LAK on r²SCAN geometries run on a-InGaZnO4 model prepared by cooling at 3 K/ps, O atom (bonded to 1 Ga and 2 Zn; 2.72 Å from the defect) at an O vacancy (charge +2; the missing O was bonded to 2 Ga and 1 Zn; nearest metals Ga at 1.9 Å, Ga at 2.0 Å, Zn at 2.7 Å, Zn at 2.8 Å and Zn at 3.2 Å) (remark: such values missed their lab check; a learned potential made the glass) finished: ¹⁷O quadrupolar coupling constant C_Q = 4.98 MHz
r²SCAN run on amorphous In-Ga-Zn-O (In:Ga:Zn = 1:3:2), O atom (bonded to 2 Ga and 1 Zn; 3.42 Å from the defect) at interstitial H (charge -1; as a hydroxyl; nearest metals Zn at 2.4 Å, In at 2.7 Å, Ga at 2.7 Å, Zn at 2.7 Å and In at 2.8 Å) (remark: such values missed their lab check; a learned potential made the glass; metals trap two of the electrons, and in HSE06 such forms are almost never as stable as charge +1; includes a lasting rearrangement of the glass) finished: ¹⁷O quadrupolar coupling constant C_Q = -5.42 MHz, η (EFG) = 0.45
HSE06 on r²SCAN geometries run on gallium zinc oxide (amorphous, 1 Ga per 5 Zn), O atom (bonded to 1 Ga and 2 Zn; 2.93 Å from the defect) at an O vacancy (charge +2; the missing O was bonded to 1 Ga and 3 Zn; nearest metals Zn at 2.1 Å, Zn at 2.2 Å, Zn at 2.3 Å, Ga at 2.4 Å and Zn at 3.5 Å) (remark: such values missed their lab check; a learned potential made the glass; includes a lasting rearrangement of the glass) finished: ¹⁷O quadrupolar coupling constant C_Q = 5.16 MHz